| Crystal | Space group | Theory | Interband ε2 (0.5 eV) | Interband ε2 (0.75 eV) | Interband ε2 (1 eV) | Interband ε2 (1.25 eV) | Interband ε2 (1.5 eV) | Interband ε2 (2 eV) |
|---|---|---|---|---|---|---|---|---|
| Y3IrAg2In3 | P-62m | DFT (r2SCAN) | 57 | 48 | 26 | 17 | 14 | 19 |